Calculated properties

Compound, Symmetry, Case, Theory, Remark, Result
amorphous SnO2 network, -, "reaction Sn-O + NH3 → Sn-NH2 + H-O of one molecule with one Sn-O bond, for one 2.06 Å Sn–O linkage taken as typical, its attacked Sn having 5 bonds to O and its outgoing O bridging 3 Sn at 119° and 131° to the linkage, computed at the transition state", r2SCAN+rVV10, a learned potential made the glass; other bonds change too, Bader charge on the attacked Sn atom 2.51 e; Bader charge of the leaving oxygen -1.30 e; QTAIM charge of the molecule's N atom -1.48 e; Bader effective charge of the H atom that undergoes transfer 0.60 e
pristine AlN(10-10), -, "N atom (in C6H16NSi; bonded to 2 C and Si, and to Al of the surface) of reacted SiH3(NiPr2) (split into C6H16NSi (on Al and N) and H (on Al)), θ = 1.08 nm⁻²", PBEsol ΔSCF on r2SCAN+rVV10 geometries, not checked against measurements; other products may be lower, ΔEB(N 1s) relative to gaseous SiH3(NiPr2) (reference N bound to 2 C and Si) 0.90 eV
amorphous GeS2 network, -, "one CO2 molecule, min.-energy site, 1 cell, d(center–nearest atom) = 3.14 Å in pristine glass, min. contact d(O···S) = 3.13 Å", PBE0-D3(BJ) on r2SCAN+rVV10 geometries, not checked against measurements; a learned potential made the glass, "incorporation energy E_inc (free-gas reference, negative means bound) -0.40 eV"
amorphous InGaZnO4 of low density (5.53 g/cm³), -, "O atom (neighbours Ga at 1.82 Å (which has 4 O), Ga at 1.83 Å (4 O), In at 2.10 Å (5 O)), defect-free, quenched sample 8, 1 eV broadening, energy scale calibrated to ZnO's measured peak", r2SCAN with a full core hole, such values missed their lab check; a learned potential made the glass, O K-edge absorption onset at a cross section of 0.25 Mb 532.52 eV; centre of gravity of the oxygen K-edge X-ray absorption spectrum over 528–548 eV 539.01 eV; O K-edge XAS peak position (1st of 2 peaks) 533.8 eV; absorption peak position E_peak at the O K edge (peak 2 of 2) 537.5 eV
amorphous oxide with a metal composition of In:Ga:Zn = 1:1:4, -, "Ga atom (neighbours O at 1.83, 1.85 and 1.88 Å; H at 1.63 Å; nearest metal Zn at 2.96 Å; 1.63 Å from the defect) at an O vacancy holding two H (charge +2; as one H on metal and a hydroxyl; the missing O was bonded to 1 In, 1 Ga and 2 Zn; nearest metals Ga at 1.9 Å, Zn at 2.0 Å, In at 2.6 Å, Ga at 3.3 Å and Zn at 3.5 Å)", LAK on r2SCAN geometries, "such values missed their lab check; a learned potential made the glass; the structure isn't a minimum in HSE06; the sign means little, as η is near 1", NQCC C_Q for Ga-71 7.7 MHz; asymmetry parameter η of the electric field gradient tensor 0.90
the reaction COH* → CO* + H* on Al/Cu-terminated θ-CuAl2(101), -, -, harmonic transition-state theory on optB88-vdW//rev-vdW-DF2, the same calculation in rev-vdW-DF2 missed its lab check on barriers, "log10(k1/s⁻¹), forward step, T = 200 °C 9.2; log10(k1/s⁻¹), forward step, T = 300 °C 9.9; log10(k1/s⁻¹), forward step, T = 400 °C 10.4; log10 of the backward rate constant in site⁻¹ s⁻¹ at 300 °C and unit coverages 2.5"
amorphous In-Ga oxide (In:Ga = 1:2), -, "Ga atom (bonded to 5 O; 3.36 Å from the defect) at interstitial H (charge -1; as H on metal; nearest metals Ga at 1.6 Å, Ga at 2.2 Å, Ga at 2.6 Å, In at 2.8 Å and Ga at 3.1 Å)", r²SCAN, such values missed their lab check; a learned potential made the glass; usually not the lowest form at this charge, NQCC C_Q for Ga-71 20.8 MHz; asymmetry parameter η of the electric field gradient tensor 0.16
beta-Si3N4, "P6_3/m, #176", "carbon substitutional on silicon adjacent to a magnesium substitutional on silicon, most stable geometry for each charge state", HSE06, not checked against measurements, "lowest diagonal component of the elastic dipole tensor in its principal axes, for charge state -2 and a Fermi level at the valence band edge (positive if it swells the crystal) 0.8 eV; elastic dipole tensor, middle principal component, q = -2, EF at VBM, positive if the defect expands the lattice 4.2 eV; most positive principal value of the elastic dipole tensor for charge state -2, Fermi level pinned at the VBM (positive for an expansive defect) 19.8 eV"
amorphous oxide with a metal composition of In:Ga:Zn = 3:1:1, -, "Zn atom (neighbours O at 1.89, 1.95 and 1.99 Å; H at 1.76 Å; nearest metal Zn at 2.77 Å; 1.76 Å from the defect) at an O vacancy with one H 3.6 Å away (charge -1; as H on metal; the missing O was bonded to 2 In and 1 Zn; the metals nearest to the vacant site are In at 1.6 Å, In at 2.1 Å, In at 2.2 Å, Zn at 2.6 Å and Zn at 3.1 Å)", LAK ΔSCF on r2SCAN geometries, "not checked against measurements; a learned potential made the glass; it may ionize in a larger cell; metals trap two of the electrons, and in HSE06 such forms are almost never as stable as charge +1; without the cell's charged background, about 0.2 eV higher per unit of positive charge", Zn 2p XPS binding energy shift vs. the mean over Zn atoms in the defect-free film 0.86 eV
diffusion of the pair of substitutional Mg and a vacancy on Si sites along the (131) twin boundary in C54 TiSi2, -, conventional cell with a the shortest and c the longest edge, PBEsol, not checked against measurements, "energy barrier to migration along [10-1] 1.71 eV; in-plane diffusion barrier normal to [10-1] 2.55 eV; lowest activation energy for migration along the boundary minus that in the bulk 0.57 eV; migration barrier in the easiest direction minus the bulk's, plus the segregation energy -1.25 eV"
bulk solid phase of Ga2O3, C2/m, etch reaction 1/2 Ga2O3(s) + 3 Hdmae(g) → Ga(dmae)3(g) + 1.5 H2O(g) (dmae = 2-dimethylaminoethoxide), HSE06-D3(BJ)//r2SCAN+rVV10, only r2SCAN+rVV10 has a lab check's verdict, overall energy of reaction per atom etched 0.57 eV
clean ZrN(100), -, "ordered monolayer of the carboxylic acid C7H6O2 (R-COOH → RCOO* + ½ H2, R = phenyl), molecules packed at 3.18 per nm², 1 to a cell", rev-vdW-DF2, this kind of calculation missed its lab check; such changes were mostly too negative, WF shift vs. uncoated substrate -0.14 eV